[HSE06] in-plane V_S–V_S divacancy in free-standing monolayer 1T-ZrS2 (remark: depends on the cell's size; not checked against measurements): E_f (q = 0) vs. α-S = 6.94 eV, formation energy of the neutral defect under Zr-rich conditions = 1.65 eV, formation energy of the neutral defect under S-rich conditions = 6.94 eV
[harmonic transition-state theory on r2SCAN+rVV10//rev-vdW-DF2] CH3CH2CH2CH2(ads) → CH3CH2CH2CH(ads) + H(ads) on hexagonal MoSi2(10-11) (Si termination) (remark: the same calculation in rev-vdW-DF2 missed its lab check on barriers): log₁₀ of the forward rate constant k_f (s⁻¹) at 200 °C = 5.1, log₁₀ of the forward rate constant k_f (s⁻¹) at 300 °C = 6.4, log₁₀ of the forward rate constant k_f (s⁻¹) at 400 °C = 7.3, log10 of the reverse reaction rate per site in s⁻¹ at unit coverages and 300 °C = 4.6